Computed values

Formula  Symmetry  System  Method  Remark  Result
Ba2MgB2O6  C2/m  -  PBEsol  -  theoretical density 5.148 g/cm^3; mean nearest-neighbour distance 1.696 Å; lattice parameter a 9.248 Å; lattice parameter b 5.320 Å; c 6.250 Å; interaxial angle β in the conventional cell 119.1 degrees
WRu4Al3  Pmmm  -  SevenNet-0 (machine-learned potential)  -  V/N 14.0 Å3/atom
Li2LaAlO4  I-42m  +1.6% biaxial strain in the (110) plane  r2SCAN  without LO-TO splitting  top zone-centre optical mode 689 1/cm
Mg6NPAs2  Fm-3m  -  PBEsol  -  lowest ω_opt(Γ) (< 0 if imaginary) -133.8 1/cm; birefringence n∥ − n⊥ relative to the optic axis 0.000